* wz-GaN with a cation-site Yb concentration of 33.3%, zero stress, one Ga32Yb16N48 special quasirandom structure (SQS): DFT (LDA) (remark: not checked against measurements) electromechanical coupling coefficient k_t² 12.0 %
* wz-ZnO with a cation-site Mg concentration of 66.7%, (0001) film, -1% biaxial strain, one Mg32Zn16O48 SQS: DFT (LDA) (remark: not checked against measurements) electromechanical coupling coefficient k_t² 15.2 %
* wurtzite Al0.75Sc0.25N:Mg (18.8% of cation sites) with compensating N vacancies (6.25% of N sites), zero stress, one Al27Sc12Mg9N45 special quasirandom structure (SQS): DFT-r2SCAN (remark: the same calculation in r2SCAN+rVV10 missed its lab check) electromechanical coupling coefficient k_t² 42.7 %
* Ge-substituted wurtzite Al0.67Sc0.33N (cation-site fraction 18.8%) with compensating cation vacancies (cation-site fraction 6.25%), zero stress, one Al20Sc16Ge9N48 special quasirandom structure (SQS): DFT-PBEsol (remark: the same calculation in r2SCAN+rVV10 missed its lab check) electromechanical coupling coefficient k_t² 21.2 %
* wurtzite GaN with 25% Sc on the cation sublattice, the Sc atoms filling neighboring basal planes in turn, Ga36Sc12N48 cell at its equilibrium lattice parameters: DFT-r2SCAN (remark: not checked against measurements) electromechanical coupling coefficient k_t² 1.7 %
* wurtzite-type AlN with zinc substituted on 12.5% and silicon on 12.5% of the cation sites, zero stress, one Al36Zn6Si6N48 special quasirandom structure (SQS): DFT (LDA) (remark: the same calculation in r2SCAN+rVV10 missed its lab check) electromechanical coupling coefficient k_t² 5.6 %
* wurtzite Al0.67Sc0.33N with B on 8.33% of the cation sites, (0001) film at +2% biaxial strain, one quasi-random Al28Sc16B4N48 cell: DFT-PBEsol (remark: the same calculation in r2SCAN+rVV10 missed its lab check) electromechanical coupling coefficient k_t² 31.8 %
* Si,C-codoped wurtzite Al0.75Sc0.25N with 2.08% of the cation sites occupied by Si and 2.08% of the anion sites by C, zero stress, one Al35Sc12SiCN47 special quasirandom structure (SQS): r²SCAN+rVV10 (remark: this method missed its lab check) electromechanical coupling coefficient k_t² 16.8 %
* wurtzite-type GaN with beryllium substituted on 16.7% and zirconium on 16.7% of the cation sites, zero stress, one Ga32Be8Zr8N48 special quasirandom structure (SQS): DFT-HSE06 (remark: not checked against measurements) electromechanical coupling coefficient k_t² 8.9 %
* wurtzite-type AlN with calcium substituted on 16.7% and titanium on 16.7% of the cation sites, (0001) film, -3% biaxial strain, one Al32Ca8Ti8N48 SQS: DFT-r2SCAN (remark: the same calculation in r2SCAN+rVV10 missed its lab check) electromechanical coupling coefficient k_t² 2.3 %
* Be,O-codoped wurtzite Al0.67Sc0.33N with 4.17% of the cation sites occupied by Be and 4.17% of the anion sites by O, zero stress, one Al30Sc16Be2N46O2 special quasirandom structure (SQS): DFT-PBEsol (remark: the same calculation in r2SCAN+rVV10 missed its lab check) electromechanical coupling coefficient k_t² 26.0 %
* wurtzite-type GaN with calcium substituted on 25% and silicon on 25% of the cation sites, zero stress, one Ga24Ca12Si12N48 special quasirandom structure (SQS): DFT-HSE06 (remark: not checked against measurements) electromechanical coupling coefficient k_t² 5.3 %
* wz-Ga0.75Sc0.25N with a cation-site Al concentration of 50%, zero stress, one Al24Sc12Ga12N48 special quasirandom structure (SQS): r²SCAN+rVV10 (remark: not checked against measurements) electromechanical coupling coefficient k_t² 12.5 %
* wurtzite GaN with Nd on 8.33% of the cation sites, stress-free, one quasi-random Ga44Nd4N48 cell: DFT-r2SCAN (remark: not checked against measurements) electromechanical coupling coefficient k_t² 2.2 %
* S-doped wurtzite ZnO (4.17% anion substitution), Zn48O46S2 cell at its equilibrium lattice parameters: DFT-r2SCAN (remark: not checked against measurements) electromechanical coupling coefficient k_t² 7.4 %
* wurtzite AlN with Y on 16.7% of the cation sites, with the dopants filling whole columns along c, stress-free, Al40Y8N48 cell: r²SCAN+rVV10 (remark: this method missed its lab check) electromechanical coupling coefficient k_t² 8.3 %
* wurtzite Al0.67Sc0.33N with Ga on 16.7% of the cation sites, (0001) film at -2% biaxial strain, one quasi-random Al24Sc16Ga8N48 cell: r²SCAN+rVV10 (remark: this method missed its lab check) electromechanical coupling coefficient k_t² 8.6 %
* wz-AlN with a cation-site Sc concentration of 45.8%, zero stress, one Al26Sc22N48 special quasirandom structure (SQS): r²SCAN+rVV10 (remark: this method missed its lab check; functionals disagree widely) electromechanical coupling coefficient k_t² 36.8 %
* wurtzite-type AlN with strontium substituted on 4.17% and silicon on 4.17% of the cation sites, zero stress, one Al44Sr2Si2N48 special quasirandom structure (SQS): DFT (LDA) (remark: the same calculation in r2SCAN+rVV10 missed its lab check) electromechanical coupling coefficient k_t² 7.4 %
* wurtzite AlN with Zn on 8.33% of the cation sites and Hf on 8.33% of the cation sites, stress-free, one quasi-random Al40Zn4Hf4N48 cell: DFT-r2SCAN (remark: the same calculation in r2SCAN+rVV10 missed its lab check) electromechanical coupling coefficient k_t² 8.1 %
* wurtzite-type GaN with zinc substituted on 16.7% and zirconium on 16.7% of the cation sites, (0001) film, -2% biaxial strain, one Ga32Zn8Zr8N48 SQS: DFT (LDA) (remark: not checked against measurements) electromechanical coupling coefficient k_t² 4.7 %
* wurtzite AlN with B on 12.5% of the cation sites and Gd on 12.5% of the cation sites, stress-free, one quasi-random Al36B6Gd6N48 cell: DFT-PBEsol (remark: the same calculation in r2SCAN+rVV10 missed its lab check) electromechanical coupling coefficient k_t² 8.1 %
* wz-GaN with a cation-site B concentration of 8.33%, (0001) film, +3% biaxial strain, one Ga44B4N48 SQS: DFT-PBEsol (remark: not checked against measurements) electromechanical coupling coefficient k_t² 3.1 %
* wurtzite Al0.75Sc0.25N with B on 2.08% of the cation sites, stress-free, one quasi-random Al35Sc12BN48 cell: DFT (LDA) (remark: the same calculation in r2SCAN+rVV10 missed its lab check) electromechanical coupling coefficient k_t² 19.7 %
* wurtzite Zn0.67Mg0.33O with Be on 16.7% of the cation sites, stress-free, one quasi-random Zn24Mg16Be8O48 cell: DFT-PBEsol (remark: not checked against measurements) electromechanical coupling coefficient k_t² 10.4 %
* wz-ZnO with a cation-site Mg concentration of 50%, (0001) film, -2% biaxial strain, one Zn24Mg24O48 SQS: DFT (LDA) (remark: not checked against measurements) electromechanical coupling coefficient k_t² 8.8 %
* Mg-substituted wurtzite ZnO (25% of all cation sites) with substitution limited to every second c-plane cation layer, Zn36Mg12O48 cell at its equilibrium lattice parameters: DFT-r2SCAN (remark: not checked against measurements) electromechanical coupling coefficient k_t² 10.7 %
* wz-AlN with a cation-site La concentration of 8.33%, (0001) film, +1% biaxial strain, one Al44La4N48 SQS: DFT-PBEsol (remark: the same calculation in r2SCAN+rVV10 missed its lab check) electromechanical coupling coefficient k_t² 9.5 %
* wz-Al0.83Sc0.17N with a cation-site Gd concentration of 2.08%, zero stress, one Al39Sc8GdN48 special quasirandom structure (SQS): DFT-PBEsol (remark: the same calculation in r2SCAN+rVV10 missed its lab check) electromechanical coupling coefficient k_t² 13.3 %
* wurtzite-type Al0.75Sc0.25N with magnesium substituted on 2.08% and silicon on 2.08% of the cation sites, zero stress, one Al34Sc12SiMgN48 special quasirandom structure (SQS): DFT (LDA) (remark: the same calculation in r2SCAN+rVV10 missed its lab check) electromechanical coupling coefficient k_t² 18.3 %
* wurtzite AlN co-doped with 12.5% Mg and 12.5% Zr on the cation sublattice, with the dopants restricted to every other basal plane, Al36Mg6Zr6N48 cell at its equilibrium lattice parameters: r²SCAN+rVV10 (remark: this method missed its lab check) electromechanical coupling coefficient k_t² 10.2 %
* wurtzite-type AlN with zinc substituted on 4.17% and titanium on 4.17% of the cation sites, zero stress, one Al44Zn2Ti2N48 special quasirandom structure (SQS): r²SCAN+rVV10 (remark: this method missed its lab check) electromechanical coupling coefficient k_t² 7.0 %